Simulation summary

La3RhGe2 (Pnma); r²SCAN; average Bader charge of La 1.35 e; average Bader charge of Rh -1.14 e; average Bader charge of Ge -1.46 e
LaPt₂ZnGa (I4̄m2); r²SCAN; average Bader charge of La 1.70 e; average Bader charge of Pt -1.30 e; average Bader charge of Zn 0.40 e; average Bader charge of Ga 0.50 e
Li₃NpV₂S₆ (C2/m); r²SCAN; average Bader charge of Li 0.90 e; average Bader charge of Np 1.97 e; average Bader charge of V 1.46 e; average Bader charge of S -1.27 e
Hf₂CoNi₆ (C2/m); r²SCAN; average Bader charge of Hf 1.65 e; average Bader charge of Co -0.29 e; average Bader charge of Ni -0.50 e
C₁₀H₉ClN₂O (P1̄); r²SCAN+rVV10; average Bader charge of C 0.22 e; average Bader charge of H 0.13 e; average Bader charge of O -1.28 e; average Bader charge of N -0.89 e; average Bader charge of Cl -0.27 e
HfRhIrCu (Pmmm); r²SCAN; average Bader charge of Hf 1.79 e; average Bader charge of Rh -0.69 e; average Bader charge of Ir -1.08 e; average Bader charge of Cu -0.02 e
Rb₂ReBr₅Cl (I4mm); r²SCAN+rVV10; average Bader charge of Rb 0.87 e; average Bader charge of Re 1.54 e; average Bader charge of Br -0.53 e; average Bader charge of Cl -0.60 e
Ba₈Cu₂Ag (C2/m); r²SCAN; average Bader charge of Ba 0.62 e; average Bader charge of Cu -1.56 e; average Bader charge of Ag -1.82 e
Ag2Sn3I8 (C2/m); r²SCAN+rVV10; average Bader charge of Ag 0.32 e; average Bader charge of Sn 0.97 e; average Bader charge of I -0.44 e
Na3CrZr2S6 (C2/m); r²SCAN; average Bader charge of Na 0.86 e; average Bader charge of Cr 1.27 e; average Bader charge of Zr 2.09 e; average Bader charge of S -1.34 e
CaAg₂RhF₈ (P2/m); r²SCAN; average Bader charge of Ag 1.01 e; average Bader charge of Ca 1.71 e; average Bader charge of Rh 1.76 e; average Bader charge of F -0.68 e
ScAuGe (P6̄2m); r²SCAN; average Bader charge of Sc 1.60 e; average Bader charge of Au -0.95 e; average Bader charge of Ge -0.65 e